Crystal  Space group  System  Theory  Remark  Isotropic ⁴⁷Ti hyperfine coupling a [MHz]  Axial ⁴⁷Ti hyperfine coupling b (A∥ = a + 2b) [MHz]
anatase titania  No. 141  Fe dopant on a Ti site, charge -1, spin 5/2, about D2d symmetry, nucleus: Ti with 6 O at 1.90 to 2.00 Å, 3.03 Å from the atom with the most spin, mean of 4 alike  PBEsol on HSE06 geometries  hardly checked against measurements for such a metal  -0.44  -0.18